sodium nitrate (10-14) on ferroelectric orthorhombic zirconia(100), coincidence cell 2 was studied in r2SCAN+rVV10 with HSE06 band edges, where its valence offset (film less substrate) equals -0.580 eV and its conduction offset (film less substrate) equals -0.951 eV.

Fm-3m Li2Se(110) on F-43m ScNiSb(110), fit 2 was studied in r2SCAN+rVV10 with HSE06 band edges, where its valence offset (film less substrate) equals -2.54 eV and its conduction offset (film less substrate) equals 0.777 eV.

Within r2SCAN+rVV10 with HSE06 band edges, potassium bismuthide (0001) on Mg3Nb6O11(0001) is found to have a valence offset (film less substrate) of -0.501 eV and a conduction offset (film less substrate) of -1.51 eV.

copper(I) bromide (110) on monoclinic gallium oxide (100) was studied in r2SCAN+rVV10 with HSE06 band edges, where its valence offset (film less substrate) equals 2.70 eV and its conduction offset (film less substrate) equals 0.716 eV.

Fm-3m Cs2PtCl6(100) on I4/mmm Ca4Bi2O(001) was studied in r2SCAN+rVV10 with HSE06 band edges, where its valence offset (film less substrate) equals -3.28 eV and its conduction offset (film less substrate) equals -1.05 eV.

Cs2HgO2(101) on magnesium fluoride (100), coincidence cell 2 was studied in r2SCAN+rVV10 with HSE06 band edges, where its valence offset (film less substrate) equals 7.54 eV and its conduction offset (film less substrate) equals 1.31 eV.

Within r2SCAN+rVV10 with HSE06 band edges, RbAgO(110) on praseodymium oxyiodide (001) (remark: 4f levels left out) is found to have a valence offset (film less substrate) of 2.69 eV and a conduction offset (film less substrate) of 1.25 eV.

silver chloride (100) on c-BN(100) was studied in r2SCAN+rVV10 with HSE06 band edges, where its valence offset (film less substrate) equals -0.642 eV and its conduction offset (film less substrate) equals -4.07 eV.